Simulation summary

amorphous HfO2 with 6.7 OH per nm², trimethoxy(propyl)silane adsorbed, 1.19 nm² cell by r²SCAN+rVV10 (remark: one patch of a glass that a learned potential made) => shortest distance from the molecule's O to the surface's Hf 2.37 Å, shortest distance from the molecule's O to the surface's H 1.99 Å, net Bader charge of the adsorbed molecule 0.02 e
isolated Fe⁰–Ta⁰ atom pair, lowest state found, head-on (180° c.m. scattering), c.m. energies by scalar-relativistic MP2 (remark: not checked against measurements; lacks spin-orbit coupling, which matters here; far from CCSD(T), as second order isn't enough) => distance of closest approach (at 1 eV) 1.411 Å, distance of closest approach (at 3 eV) 1.387 Å, distance of closest approach (at 10 eV) 1.324 Å, distance of closest approach (at 30 eV) 1.211 Å